First-principles data

[optB88-vdW//rev-vdW-DF2] reaction cyclo[CH2CHCHCHCHCH]* → C6H6* + H* on Mo/N-terminated β-Mo2N(001) (remark: not checked against measurements): ΔE_r (each adsorbed species calculated separately) = -0.65 eV
[rev-vdW-DF2] solid Ti(C5Me5)2(NH2), molecular crystal, space group P21/c, 4 formula units per primitive cell: dens. = 1.198 g cm⁻³, cell edge length parallel to the unique axis = 13.534 angstrom
[optB88-vdW//r2SCAN+rVV10] H-terminated Si(100)-(2×1), one H per surface dimer atom, reaction PCl3 → PCl2* + Cl*, 1.18 nm² cell (remark: r2SCAN+rVV10 missed its lab check on barriers): activation energy from the adsorbed state = 1.52 eV, transition-state energy referenced to the reactants at infinite separation = 1.09 eV
[binary-encounter-Bethe (BEB) theory on Hartree-Fock orbitals with an ωB97M-V threshold] gaseous HfF4(OH2), name: aquatetrafluorohafnium (remark: not checked against measurements; its ionization threshold is unsure; Hartree-Fock's electronic state may differ from DFT's): Maxwellian EII rate coefficient at kT_e = 2 eV = 1.5e-17 m³/s, Maxwellian EII rate coefficient at kT_e = 3 eV = 2.9e-16 m³/s, Maxwellian EII rate coefficient at kT_e = 5 eV = 3.8e-15 m³/s, Maxwellian EII rate coefficient at kT_e = 10 eV = 3.4e-14 m³/s